clean TiN(100) surface, C atom (bonded to O and Mo; one of 5 alike) of intact adsorbed Mo(CO)6, at a coverage of 0.86/nm²
functional: PBEsol ΔSCF on r2SCAN+rVV10 geometries
remark: not checked against measurements; a charge-transfer final state, so the main line may lie higher
C 1s core-level shift (work function of the adsorbate-free surface added) with respect to C bound to O and Mo in gaseous molybdenum hexacarbonyl: -3.95 eV

pristine Ru(0001), C atom (in C2H5S; bonded to 3 H and C) of the adsorbed product of the step EtSH → SEt* + H* (EtSH dissociates at a bond to H), at a coverage of 0.99/nm²
functional: RPBE ΔSCF on r2SCAN+rVV10 geometries
remark: not checked against measurements; the product may have lower forms
core-level C 1s binding-energy shift (relative to C bonded to 3 H and C in gaseous EtSH, after adding the adsorbate-free surface's work function): -0.97 eV

fluorinated monoclinic HfO2(-111), with 18.3 F per nm², C atom (bonded to H and 2 C) of intact adsorbed hexafluoroacetylacetone (enol), coverage 0.76 per nm²
functional: r2SCAN ΔSCF on r2SCAN+rVV10 geometries
remark: not checked against measurements; the surface is metastable, as it has a lower form; a bond of the surface opens
shift in carbon 1s binding energy from that of carbon bonded to hydrogen and 2 carbon atoms in hexafluoroacetylacetone vapour: -0.02 eV
initial-state part of the C 1s shift (relative to C bonded to H and 2 C in gaseous Hhfac): 1.00 eV
final-state (screening) part of the C 1s shift (relative to C bonded to H and 2 C in gaseous Hhfac): -1.02 eV

pristine (0001) facet of α-phase Al$_2$O$_3$, C atom (in C3H9Si; bonded to 3 H and Si; C-Si 1.90 Å) of the adsorbed product of the step SiMe3Cl → SiMe3* + Cl*, at a coverage of 0.73/nm²
functional: r2SCAN ΔSCF on r2SCAN+rVV10 geometries
remark: not checked against measurements; the product may have lower forms
C 1s core-electron binding energy shift (ΔCEBE) from the C site with 3 H and one Si as bonded neighbours in an isolated SiMe3Cl molecule: -0.64 eV
initial-state part of the C 1s shift (relative to C bonded to 3 H and Si in gaseous SiMe3Cl): 0.49 eV
final-state (screening) part of the C 1s shift (relative to C bonded to 3 H and Si in gaseous SiMe3Cl): -1.13 eV

a-SiO$_2$ with OH coverage of 4.1 nm⁻², C atom (in C12H33HfN4; bonded to 2 H, N and C; C-N 1.48 Å, C-C 1.52 Å) of reacted Hf(NEtMe)4 (turned into C12H33HfN4 (with H from the slab, on O)), at a coverage of 0.69/nm²
functional: PBEsol ΔSCF on r2SCAN+rVV10 geometries
remark: not checked against measurements; one small patch, and a learned potential made the glass; the surface is metastable, as it has a lower form; other products may be lower
C 1s CLS relative to C bonded to 2 H, one N and one C in an isolated Hf(NEtMe)4 molecule: -0.04 eV

bare a-InGaZnO$_4$, C atom (bonded to 2 F and C, and to O of the surface; one of 2 alike) of intact adsorbed hexafluorobutadiene, at a coverage of 0.86/nm²
functional: HSE06 ΔSCF on r2SCAN+rVV10 geometries
remark: not checked against measurements; one small patch, and a learned potential made the glass; a bond of the surface opens
ΔBE(C 1s) vs. C bonded to 2 F and C in C$_4$F$_6$(g): 0.23 eV

β-gallium oxide, C dopant on an O site next to a Ge dopant on a Ga site, charge +1, on the O site with 3 Ga at 1.84 to 1.94 Å and the Ga site with 4 O at 1.84 to 1.87 Å, atom: C with 1 O at 1.58 Å, 1 Ge at 1.91 Å and 2 Ga at 1.96 to 2.00 Å, part of the defect
functional: r2SCAN ΔSCF
remark: such values missed their lab check; less sure, as charge may have moved towards the hole
C 1s core-level binding energy shift relative to interstitial C in charge state +4: -7.29 eV
final-state screening term in ΔE$_B$(C 1s) relative to C_i(q = +4): -0.91 eV

pristine Mo(110), C atom (bonded to H, O and C, and to 2 Mo of the surface) of intact adsorbed butanal, at a coverage of 0.89/nm²
functional: r2SCAN ΔSCF on r2SCAN+rVV10 geometries
remark: not checked against measurements
core-level C 1s binding-energy shift (relative to C bonded to H, O and C in gaseous butanal, after adding the adsorbate-free surface's work function): -3.52 eV
initial-state part of the C 1s shift (relative to C bonded to H, O and C in gaseous butanal, after adding the adsorbate-free surface's work function): 0.51 eV
final-state (screening) part of the C 1s shift (relative to C bonded to H, O and C in gaseous butanal, after adding the adsorbate-free surface's work function): -4.03 eV

bare Si(100), with buckled dimers (p(2×2)), C atom (in C3H9Si; bonded to 3 H and Si; one of 3 alike) of the adsorbed product of the step SiMe3Cl → SiMe3* + Cl*, coverage 0.85 per nm²
functional: PBEsol ΔSCF on r2SCAN+rVV10 geometries
remark: not checked against measurements; the product may have lower forms
C 1s core-electron binding energy shift (ΔCEBE) from the C site with 3 H and one Si as bonded neighbours in an isolated SiMe3Cl molecule: -1.20 eV

clean (-111)-oriented monoclinic ZrO$_2$ surface, C atom (bonded to H, O and 2 C) of intact adsorbed iPrOH, at a coverage of 0.75/nm²
functional: HSE06 ΔSCF on r2SCAN+rVV10 geometries
remark: not checked against measurements
core-level C 1s binding-energy shift (relative to C bonded to H, O and 2 C in gaseous iPrOH): -0.43 eV

NiSi(010) (clean surface, Pnma indexing, b = shortest axis), C atom (bonded to 3 H and Ga, and to Ni of the surface) of intact adsorbed GaMe3, at a coverage of 0.89/nm²
functional: r2SCAN ΔSCF on r2SCAN+rVV10 geometries
remark: not checked against measurements; the thin slab distorts; the surface is metastable, as it has a lower form; at best metastable, as a reacted form is lower
C 1s core-level shift relative to C bonded to 3 H and Ga in gas-phase GaMe3, with the work function of the adsorbate-free surface added: -1.49 eV
initial-state part of the C 1s shift (relative to C bonded to 3 H and Ga in gaseous GaMe3, after adding the adsorbate-free surface's work function): 1.13 eV
final-state (screening) part of the C 1s shift (relative to C bonded to 3 H and Ga in gaseous GaMe3, after adding the adsorbate-free surface's work function): -2.62 eV

clean InP(110) surface, C atom (in CH3; bonded to 3 H, and to In of the surface) of reacted GaMe3 (split into C2H6Ga (on P) and CH3 (on In)), at a coverage of 0.68/nm²
functional: PBEsol ΔSCF on r2SCAN+rVV10 geometries
remark: not checked against measurements; other products may be lower
chemical shift ΔE$_b$ of the C 1s core level relative to C with 3 H and one Ga as bonded neighbours in an isolated Ga(CH3)3 molecule: -1.68 eV

pristine W(110), C atom (in C2H6N; bonded to 3 H and N; one of 2 alike) of the adsorbed product of the step Ti(NMe2)4 → Ti(NMe2)3* + NMe2*, at a coverage of 0.88/nm²
functional: RPBE ΔSCF on r2SCAN+rVV10 geometries
remark: not checked against measurements; the product may have lower forms
C 1s BE shift vs. C bonded to 3 H and N in Ti(NMe2)4(g) (adsorbate-free surface WF added): -0.81 eV

Ir(111) surface with a 1/4 ML (2×2) oxygen overlayer in fcc hollow sites, C atom (bonded to 2 O and C) of intact adsorbed acetic acid, at a coverage of 0.98/nm²
functional: RPBE ΔSCF on r2SCAN+rVV10 geometries
remark: not checked against measurements; at best metastable, as a reacted form is lower
C 1s core-electron binding energy shift (ΔCEBE) from C attached to 2 O and another C in an isolated AcOH molecule, with the adsorbate-free slab's work function added: -1.99 eV

clean MgO(100) surface, C atom (in C3H9Si; bonded to 3 H and Si; one of 3 alike) of reacted SiMe3Cl (split into C3H9Si (on O) and Cl (on Mg)), at a coverage of 0.71/nm²
functional: HSE06 ΔSCF on r2SCAN+rVV10 geometries
remark: not checked against measurements; other products may be lower
C 1s core-electron binding energy shift (ΔCEBE) from the C site with 3 H and one Si as bonded neighbours in an isolated SiMe3Cl molecule: -1.49 eV

SiO2 on 4H-SiC(1-100), C atom (bonded to 1 O at 1.53 Å and 3 Si at 1.89 to 1.92 Å; 2.2 Å from the defect's centre; 1.1 Å into the 4H-SiC from the interface) at interstitial H (charge +1; 0.5 Å into the amorphous SiO2 from the interface) in a stack
functional: r2SCAN ΔSCF on HSE06 geometries
remark: atoms' shifts narrowly missed their lab check; one small model of the interface
E$_B$(C 1s) − ⟨E$_B$⟩(C 1s inside defect-free 4H-SiC): 2.67 eV

Si$_{0.5}$Ge$_{0.5}$(100)-(2×1):H with one H per dimer atom, C atom (in C12H15Ru; bonded to 2 H and 2 C; one of 2 alike) of reacted (benzene)(1,3-cyclohexadiene)ruthenium (turned into C12H15Ru (with H from the slab, on Si)), at a coverage of 0.82/nm²
functional: HSE06 ΔSCF on r2SCAN+rVV10 geometries
remark: not checked against measurements; one random arrangement of the alloy; other products may be lower
core-level C 1s binding-energy shift (relative to C bonded to 2 H and 2 C in gaseous Ru(C6H6)(chd)): 0.00 eV

(0001) surface of β-Si$_3$N$_4$ with NH$_2$ and NH coverages of 6.0 and 6.0 nm⁻², C atom (bonded to 3 F and C; C-F 1.34 to 1.35 Å, C-C 1.53 Å) of intact adsorbed hexafluoroacetylacetone (enol), at a coverage of 0.67/nm²
functional: HSE06 ΔSCF on r2SCAN+rVV10 geometries
remark: not checked against measurements; at best metastable, as a reacted form is lower; less sure, as electrons probably drifted into a level that the hole pulls down
C 1s core-electron binding energy shift (ΔCEBE) relative to isolated Hhfac (C attached to 3 F and C, bonds to non-H atoms of 1.32, 1.34, 1.35 and 1.54 Å): -3.20 eV

2H-tungsten disulfide in P6$_3$/mmc, C dopant on a S site next to a C dopant on a S site, 2H polytype, at the measured lattice, charge -2, atom: C with 1 C at 1.74 Å and 3 W at 2.03 Å, part of the defect
functional: HSE06 ΔSCF on r2SCAN geometries
remark: such values missed their lab check
C 1s XPS chemical shift vs. C on the S site (q = -2): 0.87 eV

diamond (carbon), substitutional S, charge 0, atom: C with 3 C at 1.51 to 1.55 Å and 1 S at 1.74 Å, 1.7 Å from the defect
functional: HSE06 ΔSCF on r2SCAN geometries
remark: such values missed their lab check
C 1s core-level shift (CLS) referenced to the ideal bulk crystal: 0.32 eV

4H-SiC in P63mc, interstitial Mo, 4H polytype, charge 0, atom: C with 4 Si at 1.87 to 2.02 Å and 1 Mo at 2.31 Å, 2.3 Å from the defect
functional: HSE06 ΔSCF on r2SCAN geometries
remark: such values missed their lab check
ΔE$_B$(C 1s) relative to the same site in the perfect lattice: 0.37 eV
C 1s core-level shift with respect to the site-averaged pristine bulk value: 0.40 eV

pristine Cu(111), C atom (bonded to 2 H and 2 C) of intact adsorbed Si(nPr)(OMe)3, at a coverage of 0.67/nm²
functional: r2SCAN ΔSCF on r2SCAN+rVV10 geometries
remark: not checked against measurements
core-level C 1s binding-energy shift (relative to C bonded to 2 H and 2 C in gaseous Si(nPr)(OMe)3, after adding the adsorbate-free surface's work function): -0.77 eV
initial-state part of the C 1s shift (relative to C bonded to 2 H and 2 C in gaseous Si(nPr)(OMe)3, after adding the adsorbate-free surface's work function): 1.07 eV
final-state (screening) part of the C 1s shift (relative to C bonded to 2 H and 2 C in gaseous Si(nPr)(OMe)3, after adding the adsorbate-free surface's work function): -1.84 eV

clean NiAl(110) surface, C atom (bonded to 2 H and O, and to Ni of the surface) of intact adsorbed HCHO, at a coverage of 1.08/nm²
functional: r2SCAN ΔSCF on r2SCAN+rVV10 geometries
remark: not checked against measurements
C 1s CLS (reference: C bonded to 2 H and O in HCHO gas, WF of the adsorbate-free surface added): -5.43 eV
initial-state part of the C 1s shift (relative to C bonded to 2 H and O in gaseous HCHO, after adding the adsorbate-free surface's work function): -0.82 eV
final-state (screening) part of the C 1s shift (relative to C bonded to 2 H and O in gaseous HCHO, after adding the adsorbate-free surface's work function): -4.61 eV

clean GaAs(110) surface, C atom (bonded to H and 2 C) of intact adsorbed acetylacetone (enol), at a coverage of 0.74/nm²
functional: PBEsol ΔSCF on r2SCAN+rVV10 geometries
remark: not checked against measurements; less sure, as electrons probably drifted into a level that the hole pulls down
ΔBE(C 1s) vs. C bonded to H and 2 C in Hacac(g): -0.17 eV

clean RuAl(110) surface, C atom (bonded to 3 H and Pt) of intact adsorbed Pt(MeCp)Me3, at a coverage of 1.00/nm²
functional: PBEsol ΔSCF on r2SCAN+rVV10 geometries
remark: not checked against measurements; partly dissociated, with a bond stretched by over 18%; at best metastable, as a reacted form is lower
ΔBE(C 1s) vs. C bonded to 3 H and Pt in MeCpPtMe3(g), after adding the work function Φ of the adsorbate-free surface: -0.97 eV

clean Si-Co-Si trilayer-terminated CoSi$_2$(111), C atom (in CF; bonded to F, and to 2 Si and 2 Co of the surface) of reacted CF2 (split into CF (on Co and Si) and F (on Si)), at a coverage of 0.91/nm²
functional: RPBE ΔSCF on r2SCAN+rVV10 geometries
remark: not checked against measurements; other products may be lower
XPS chemical shift of C 1s vs. C bonded to 2 F in CF$_2$(g) (adsorbate-free surface work function added): -8.13 eV